Calculations on PdAg3 (Pm-3m) with r²SCAN (remark: doubtful: it includes the strain energy of another functional's geometry) yield an energy of mixing from Ag and Pd in the Fm-3m structure of -72.39 meV/atom.